Simulation summary

| formula | space group | case | theory | remark | average nearest-neighbor outward relaxation at the defect site [Å] | max. displacement of host atoms [Å] |
|---|---|---|---|---|---|---|
| MoRhPt | I4mm, no. 107 | neutral rhodium-on-platinum antisite defect, 27-site supercell | r²SCAN | - | -0.014 | 0.018 |
| SrLaRh2N2 | P-4m2, no. 115 | neutral missing nitrogen atom, 24-site supercell | r²SCAN | - | -0.285 | 0.330 |
| Cr6AlP | Pm-3 | neutral Al vacancy, 32-atom cell | r²SCAN | - | -0.087 | 0.087 |
| ordered Hf0.5Ti1.5NbC3 | C2/m, no. 12 | neutral titanium-on-niobium antisite defect, 36-site supercell | r²SCAN | - | -0.018 | 0.020 |
| ordered ZnSi0.5Ge0.5P2 | I-4, no. 82 | neutral missing zinc atom (site 2 of 2), 40-site supercell | r²SCAN | - | -0.137 | 0.153 |
| ordered PtS0.2Se1.6Te0.2 | P3m1, no. 156 | neutral sulfur-on-platinum antisite defect (site 1 of 5), 45-site supercell | r2SCAN+D3(BJ) | - | 0.081 | 0.100 |
| CrHfCN | Cm, no. 8 | neutral missing chromium atom, 32-site supercell | r²SCAN | - | 0.098 | 0.169 |
| Cu9ZnGa2 | P4/mmm | neutral Cu vacancy (site 1 of 4), 48-atom cell | r²SCAN | - | -0.024 | 0.072 |
| TiTaAlC | P-6m2, no. 187 | neutral tantalum-on-aluminum antisite defect (next to 6 Al and 6 Ta), 32-site supercell | r²SCAN | - | 0.021 | 0.064 |
| SrCaMnO4 | I4mm | neutral Mn-on-Sr antisite, 28-atom cell | r²SCAN | - | -0.066 | 0.247 |
| SrCu2GeS4 | P3_221, no. 154 | neutral missing sulfur atom (site 2 of 2), 24-site supercell | r²SCAN | - | 0.098 | 0.429 |
| Sr2IrPdO6 | P-1 | neutral Sr vacancy, 30-atom cell | r²SCAN | - | 0.126 | 0.220 |
| Ta2Pd9Zn | P4/mmm | neutral Zn-on-Pd antisite (site 2 of 4), 24-atom cell | r²SCAN | - | 0.002 | 0.050 |
| MgCoF5 | C2/c, no. 15 | neutral missing fluorine atom (site 3 of 3), 28-site supercell | r²SCAN | not the ground state | 0.201 | 0.697 |
| ordered In0.25Ga0.5Al0.25As | Amm2, no. 38 | neutral gallium-on-arsenic antisite defect (next to 2 Ga and 2 In), 64-site supercell | r²SCAN | - | -0.031 | 0.344 |
| ordered Cd0.25Zn0.75S0.25Te0.75 | Pmm2, no. 25 | neutral missing cadmium atom, 32-site supercell | r²SCAN | - | -0.300 | 0.375 |
| CsAgAu2Se2 | C2/m, no. 12 | neutral missing gold atom, 36-site supercell | r²SCAN | - | 0.068 | 0.192 |
| Ti4TaGe3 | I4/mcm, no. 140 | neutral missing tantalum atom, 32-site supercell | r²SCAN | - | -0.099 | 0.183 |
| Cs2LuAgCl6 | Fm-3m, no. 225 | neutral missing lutetium atom, 40-site supercell | r²SCAN | - | 0.334 | 0.334 |
| ScZr3Zn8 | P3m1, no. 156 | neutral missing zirconium atom (next to 1 Sc, 12 Zn and 3 Zr), 36-site supercell | r²SCAN | - | -0.016 | 0.349 |
| Mg4Rh2AuCu | R-3m | neutral Rh-on-Cu antisite, 32-atom cell | r²SCAN | - | -0.029 | 0.034 |
| Zr2RhNiCu2In2 | P-4m2, no. 115 | neutral nickel-on-copper antisite defect (site 1 of 2), 32-site supercell | r²SCAN | - | -0.017 | 0.034 |
| Au3Cu7 | P-1, no. 2 | neutral copper-on-gold antisite defect (next to 2 Au and 10 Cu), 30-site supercell | r²SCAN | - | -0.059 | 0.083 |
| Hf5ZrC6 | P-3m1, no. 164 | neutral missing carbon atom (site 1 of 3), 36-site supercell | r²SCAN | - | 0.106 | 0.108 |